Crystal; Space group; Method; Width of hyperbolic range [eV]; Mean interband ε2 from 800 to 2500 nm
MnTiN2; I4_1/amd, #141; r²SCAN; 0.00; 19
BaIrAl; Pnma, #62; r²SCAN; 0.00; 32
MgHfZrCu; P4mm, #99; r²SCAN; 0.00; 41
NiRh5Zn6; Immm; r²SCAN; 0.00; 17
Pt2AsTe; P-6m2; r²SCAN; 0.00; 45
Ta2NbMo2; C2/m, #12; r²SCAN; 0.00; 49
Y5Rh2Ge; I4/mcm, #140; r²SCAN; 0.00; 34
Y2Pd3CuAl4; P-4m2, #115; r²SCAN; 0.00; 33
Hf3Zr3In2; Pmmm, #47; r²SCAN; 0.00; 49
Ti9ZnIn2; P4/mmm, #123; r²SCAN; 0.00; 31
Zn2InAl; R-3m, #166; r²SCAN; 0.00; 53
Y3Ir2Al9; Immm, #71; r²SCAN; 0.00; 32
Fe2RuGa; P4/mmm, #123; r²SCAN; 0.00; 39
LaYGa6; P-6m2, #187; r²SCAN; 0.00; 41
La8ZnAl2; Immm, #71; r²SCAN; 0.00; 56
SrPt2In2; P2_1/m, #11; r²SCAN; 0.00; 37
Mg3Cu8Ag; P3m1, #156; r²SCAN; 0.00; 35
Mg7Pd; R-3m; r²SCAN; 0.00; 45
BaPt2Ga3; Cmcm, #63; r²SCAN; 0.00; 37
YIn; Pnma, #62; r²SCAN; 0.00; 31
Y2Rh2Al3; C2/m, #12; r²SCAN; 0.00; 36
Ca2Ir4Ga3Ge; P-4m2, #115; r²SCAN; 0.00; 33
Y3Pd7Si4; C2/m, #12; r²SCAN; 0.00; 40
Ca2Pd5Au4; Fmmm, #69; r²SCAN; 0.00; 30